{"formula": "Ag₂PdO₂", "sg": "Immm, no. 71", "xc": "BLYP", "energy of formation [eV/atom]": -0.26}
{"formula": "Pr₂Te₄O₁₁", "sg": "C2/c, no. 15", "xc": "B3LYP", "energy of formation [eV/atom]": -1.87}
{"formula": "Ba₃InS₄Cl", "sg": "I4/mcm, no. 140", "xc": "r2SCAN", "energy of formation [eV/atom]": -2.11}
{"formula": "BiNbO₄", "sg": "Pnna, no. 52", "xc": "PBE", "energy of formation [eV/atom]": -2.11}